Simulation summary

CaSc2MoO6 [P1] / r²SCAN+U and HSE06 / maximum polar-mode LO frequency ωLO 736 cm⁻¹
K2Cr3Cl2F6 [P21/c] / r²SCAN+U and HSE06 / maximum polar-mode LO frequency ωLO 568 cm⁻¹